Simulation summary

When O6Pd2RaSr (P3m1) is calculated with r2SCAN+D3(BJ), the volume is 14.8 Å³/atom.

When ZrSi4C5 (P3m1) is calculated with PBEsol+SOC, the mean electron effective mass is 0.82 m_e.

We ran PET-MAD-S 1.6 (machine-learned potential) on Al2BGaN4 (I-4) and found that its elastic constant C44 is 211.4 GPa, its Poisson's ratio (Hill average) is 0.223, its Vickers hardness (empirical estimate) is 23.07 GPa, its longitudinal speed of sound in a polycrystal is 10.06 km/s, its transverse speed of sound in a polycrystal is 6.006 km/s and its elastic Debye temperature is 939.8 K.

When Ge2La2ScZr (Immm) (at 2 GPa) is calculated with HSE06, the volume is 25.1 Å³/atom.

When BaO6Pb2Zr (P4mm) is calculated with PBEsol (remark: without LO-TO splitting), the highest zone-center phonon frequency is 678 cm-1.

We ran PBEsol on AlIn3NP3 (Cm) (+1.8% shear strain between [001] and [010]) and found that its energy relative to the unstrained cell is 0.819 meV/atom and its shear stress is 0.699 GPa.

We ran MACE-MPA-0 (machine-learned potential) on N4Nb2VZr (Pmm2) (remark: without LO-TO splitting) and found that its highest zone-center phonon frequency is 627 cm-1.

When Cu5AuIn2 (I4/mmm) (on the lattice of Pd5AuIn2) is calculated with WC, the density of states within about 0.2 eV of the Fermi level is 0.316 states/eV per atom.

When MoN2 (P6422) is calculated with MACE-MPA-0 (machine-learned potential), the volume is 21.4 Å³/atom.

We ran rMS-RPBEl on Cs6Au4BrCl (I4/mmm) and found that its mean electron effective mass is 0.55 m_e.

We ran SCAN on Bi2ScAlO6 (R3) (remark: doubtful: it includes the strain energy of another functional's geometry) and found that its energy of mixing from BiAlO3 and BiScO3 in the R3c structure is 8.377 meV/atom.

We ran PBEsol on MgRu2Ge2 (I4/mmm) and found that its resistivity times mean free path, ρλ (in the basal plane) is 26.69 10⁻¹⁶ Ω m², its resistivity times mean free path, ρλ (along c) is 69.67 10⁻¹⁶ Ω m², its Poisson's ratio (Hill average) is 0.387, its longitudinal speed of sound in a polycrystal is 5.032 km/s, its transverse speed of sound in a polycrystal is 2.163 km/s and its elastic Debye temperature is 284.2 K.

When ordered Hf0.5Zr1.5P (I4mm) is calculated with r2SCAN+SOC, the volume is 18.3 Å³/atom.

When AsBa2KO5 (Immm) is calculated with evGW@r2SCAN, the calculated band gap is 4.58 eV.

We ran HSE06 on RuIr2Si2 (P-3m1) and found that its bulk modulus is 264 GPa.

We ran PET-MAD-S 1.6 (machine-learned potential) on BaAu2PbTe4 (I222) and found that its bulk modulus is 26 GPa.

When Au2BaS2Se2Sn (C2) is calculated with PBEsol, the mean electron effective mass is 0.39 m_e.

We ran LAK on ordered Ga0.625Al0.375Sb (P3m1) and found that its calculated smallest direct gap is 0.747 eV.

We ran r²SCAN on Se5SnSr4 (R-3m) (remark: without LO-TO splitting) and found that its highest zone-center phonon frequency is 196 cm-1.

We ran r²SCAN on Al2CFeMnY (Pmmm) (remark: doubtful: the cell isn't fully relaxed) and found that its net magnetic moment is 0.60 μB/atom.

When GaAl4As5 (I-4) is calculated with r²SCAN, the hole mass (harmonic mean over directions) is 0.241 m_e.

We ran HISS on ZnIn3AsTe4 (P1) and found that its calculated smallest direct gap is 1.822 eV, its hole mass (harmonic mean over directions) is 0.232 m_e, its shear modulus (Hill average) is 20.57 GPa, its Young's modulus (Hill average) is 51.29 GPa, its Poisson's ratio (Hill average) is 0.246 and its longitudinal speed of sound in a polycrystal is 3.285 km/s.

We ran mBEEF on LaSr (P4/nmm) and found that its volume is 45.7 Å³/atom.

We ran HSE06 on CN2Ti6Zr3 (C2/m) and found that its formation energy is -0.90 eV/atom.

When Ga2S2Se (Cc) (-3% biaxial strain in the (001) plane) is calculated with HSE06, the calculated smallest direct gap is 2.768 eV, the energy relative to the unstrained cell is 9.026 meV/atom and the mean in-plane stress, positive in tension is -2.258 GPa.

When HgInY3Zn (I4/mmm) is calculated with r²SCAN, the volume is 25.0 Å³/atom.

We ran HSE06 on Mg3O4V (Cmmm) (remark: not the ground state) and found that its formation energy is -2.70 eV/atom.

When In2Ga3P4Sb (R3m) (+1.6% biaxial strain in the (0001) plane) is calculated with HSE06, the volume is 24.7 Å³/atom.

We ran BEEF-vdW on GeO6Zr2 (Cm) and found that its formation energy is -2.73 eV/atom.

When C4Sn2TiV (P3m1) is calculated with HSE06, the formation energy is 0.46 eV/atom.

We ran RPA@r2SCAN on CN3Ti2V2 (Imm2) and found that its formation energy is -1.24 eV/atom.

We ran PBEsol on O3Sr2Zn (Immm) and found that its formation energy is -2.31 eV/atom.